{"formula": "the reaction Al(C2H5)(acac)* → Al(C2H5)* + acac* on Al/Co-terminated CoAl(110)", "case": "acac: acetylacetonate", "xc": "harmonic transition-state theory on rev-vdW-DF2", "remark": "this method missed its lab check on barriers; the saddle has no imaginary mode on a rigid slab; DFT didn't follow the whole path", "lg(k_rev/s⁻¹) at 300 °C, site-normalised, unit coverages": 10.4}
{"formula": "Ba-doped polar orthorhombic ZrO₂ (Pca2₁) with Ba on 3.12% of cation sites and charge-compensating vacancies on 1.56% of O sites", "case": "(111) film at +3% biaxial strain, one quasi-random Zr31BaO63 cell, uniform polarization reversal with the polar and spacer layers swapping roles", "xc": "r2SCAN+rVV10", "remark": "the band's highest image may be no saddle", "transition-state volume per cation [Å³]": 35.10, "theoretical band gap E_g (at the transition state) [eV]": 4.25}